| Formula | System | Theory | Remark | Result |
|---|---|---|---|---|
| amorphous HfO2 film surface with an areal OH density of 6.7/nm² | reaction MoCl5 → MoCl4* + Cl*, in-plane cell area 1.19 nm² | ωB97M-V//r2SCAN+rVV10 | r2SCAN+rVV10 missed its lab check on barriers; includes a rearrangement of the surface; one patch of a glass that a learned potential made; other bonds change too | activation barrier (from the adsorbed state) 0.38 eV |
| Si(111):H with one H on every atop site | band of the Si-H stretch of SiH bonded to three Si (9 modes per cell), 1.2 nm² per periodic cell | rev-vdW-DF2 | - | harmonic wavenumber (intensity-weighted mean) 2079 cm-1 |
| argon–copper neutral-atom pair in isolation | lowest unrestricted SCF solution located | scalar-relativistic r2SCAN | - | expectation value of S² (1.1 Å apart) 0.75; expectation value of S² (1.2 Å apart) 0.75; expectation value of S² (1.3 Å apart) 0.75; expectation value of S² (1.4 Å apart) 0.75; expectation value of S² (1.5 Å apart) 0.75; expectation value of S² (1.6 Å apart) 0.75 |
| non-crystalline Ga-Zn oxide of metal composition Ga:Zn = 1:2 | O atom (bonded to 1 Ga and 2 Zn; 2.91 Å from the defect) at interstitial H (charge -1; as H on metal; nearest metals Zn at 1.6 Å, Zn at 1.6 Å, Zn at 2.6 Å, Zn at 2.8 Å and Zn at 3.5 Å) | DFT (r2SCAN) | not checked against measurements; a learned potential made the glass; usually not the lowest form at this charge; includes a lasting rearrangement of the glass; without the cell's charged background, about 0.2 eV higher per unit of positive charge; with the core hole its sign may differ | initial-state O 1s binding-energy shift (relative to its element's mean in the defect-free film) -0.58 eV; initial-state O 1s binding-energy shift (relative to the same atom without the defect) 0.01 eV |
| (101) surface of α-cristobalite SiO2 with a single-silanol density of 4.9 nm⁻² | N atom (in C4H13MoN2; bonded to 2 C and Mo; N-C 1.46 Å, N-Mo 1.90 Å) of the adsorbed product of the step O-Mo(NMe2)3* → O-MoH(NMe2)2* + MeN=CH2 (earlier: Mo(NMe2)4 binds at O-H and loses NMe2 as HNMe2), at a coverage of 0.61/nm² | r2SCAN ΔSCF on r2SCAN+rVV10 geometries | not checked against measurements; not fully relaxed in its magnetic state; the product may have lower forms | core-level N 1s binding-energy shift (relative to N bonded to 2 C and Mo in gaseous Mo(NMe2)4) 1.05 eV; initial-state part of the N 1s shift (relative to N bonded to 2 C and Mo in gaseous Mo(NMe2)4) 1.66 eV; final-state (screening) part of the N 1s shift (relative to N bonded to 2 C and Mo in gaseous Mo(NMe2)4) -0.61 eV |
| Si:Sb (Fd-3m, [Sb] = 7.7×10²⁰ cm⁻³, 1.56% of Si sites) | neutral dopants arranged periodically, fixed undoped r2SCAN cell, without spin-orbit interaction | TASK on r2SCAN geometries | not checked against measurements | Fermi level above the conduction band edge (undoped host with as many electrons in rigid bands) 0.247 eV; density of states at the Fermi level (undoped host with as many electrons in rigid bands) 5.8e+21 per eV per cm³ |
| gas-phase electron-impact dissociative ionization e + CFI3 → CFI2⁺ + I + 2e | - | B2GP-PLYP-D3(BJ)//ωB97X-D3(BJ) | this method's mean absolute error is over its lab check's limit | thermochemical threshold energy at 0 K 9.43 eV |
| isolated neutral Fe–Fe diatomic system | lowest electronic state found, head-on collision, vs. center-of-mass energy | scalar-relativistic PBE0 | not checked against measurements | distance of closest approach (at 1 eV) 1.743 Å; distance of closest approach (at 3 eV) 1.582 Å; distance of closest approach (at 10 eV) 1.320 Å; distance of closest approach (at 30 eV) 1.113 Å; distance of closest approach (at 100 eV) 0.899 Å; distance of closest approach (at 300 eV) 0.701 Å |
| H interstitial defect in a low-density amorphous InGaZnO4 network (4.75 g cm⁻³) | Δμ = 0 relative to ½H2, EF = CBM, sample 3 with 168 atoms | hybrid DFT (HSE06) | a learned potential made the glass; not checked against measurements | formation energy at the most stable site (charge +1) -1.07 eV; formation energy at the most stable site (charge -1, counting only the hydride at -1) 0.04 eV |
| Si0.5Ge0.5(100)-(2×1), with one H on each dimer atom | N atom (in C6H18HfN3; bonded to 2 C and Hf; one of 3 alike) of the adsorbed product of the step Si-H* + Hf(NMe2)4 → Si-Hf(NMe2)3* + HNMe2, coverage 0.82 per nm² | PBEsol ΔSCF on r2SCAN+rVV10 geometries | its lab check passed, but had no case like this; one random arrangement of the alloy; the product may have lower forms | core-level N 1s binding energy (from the vacuum level of the adsorbate-free surface, calibrated to one measured line) 402.99 eV |
| a-Al2O3/(-201) β-Ga2O3 heterostructure | Ga atom (bonded to 4 O at 1.77 to 2.08 Å; 5.0 Å from the defect's centre; 0.1 Å into the β-Ga2O3 from the interface) at an O vacancy with added H (charge +3; 4.6 Å into the β-Ga2O3 from the interface) in a stack | HSE06 ΔSCF | atoms' shifts narrowly missed their lab check; one small model of the interface; the glass has partly ordered; includes a wider rearrangement of the stack; atoms move off their sites; the passivant doesn't stay bonded at the defect | core-level Ga 2p binding-energy shift (relative to the mean line inside the β-Ga2O3 without the defect) 1.19 eV |
| organosilicate glass (SiCOH) with CH3/Si = 1 (Si22C22O33H66 model) | one triplet O2 molecule, bottleneck geometry for a single cell: centre to nearest atom of the empty glass 1.68 Å, shortest guest–glass separation O···H 2.18 Å | r2SCAN+rVV10 | not checked against measurements; the glass is a bond-switching model; the search can miss sites where the gas takes an electron or reacts; what the saddle joins is unconfirmed; the barrier is only a lower bound for its path; a lower path may be missing; the top is approximate, as no saddle converged | barrier to permeation (highest point of the easiest path through the glass, relative to the free gas) 0.31 eV; barrier to diffusion (highest point of the easiest path through the glass, relative to the lowest site) 0.51 eV; zero-point correction to the barrier to permeation 0.03 eV |
| gas-phase dissociative electron attachment e⁻ + TaCl4(NMe2) → TaCl3(NMe2) + Cl⁻ | - | r2SCAN-D4//ωB97X-D3(BJ) | not checked against measurements | thermochemical threshold energy at 0 K 0.33 eV |
| nitrogen–germanium neutral-atom pair in isolation | lowest electronic state identified | scalar-relativistic r2SCAN | - | energy of the next electron configuration found above the lowest (0.125 Å apart) 0.84 eV; energy of the next electron configuration found above the lowest (0.15 Å apart) 0.50 eV; energy of the next electron configuration found above the lowest (0.2 Å apart) 0.04 eV; energy of the next electron configuration found above the lowest (0.25 Å apart) 0.17 eV; energy of the next electron configuration found above the lowest (0.3 Å apart) 0.16 eV; energy of the next electron configuration found above the lowest (0.5 Å apart) 0.91 eV |
| borophosphosilicate glass with a 3:2:14 molar ratio of boron to phosphorus to silicon (model composition Si28B6P4O75) | reaction P-O + NH3 → P-NH2 + H-O of one molecule with one P-O bond, for cleavage of one typical 1.57 Å bond between the P under attack (bound to 4 O) and the departing O (bound to 1 P and 1 Si, bond angle 138°) | rev-vdW-DF2 on r2SCAN+rVV10 geometries | barely checked against measurements; the glass is a bond-switching model; probably about 0.2 eV too low, to judge by coupled cluster on molecules; the highest of 2 saddles; the H passes by way of another atom; a higher saddle may lie on the way | transition-state energy (relative to the free gas and the empty glass) 1.28 eV |
| AlB2-type VB2 | - | r2SCAN + Boltzmann transport | this method missed its lab check | phonon-limited resistivity at 295 K (along a) 8.99 μΩ cm; phonon-limited resistivity at 295 K (along c) 6.29 μΩ cm; phonon-limited resistivity at 295 K (averaged over directions) 7.86 μΩ cm |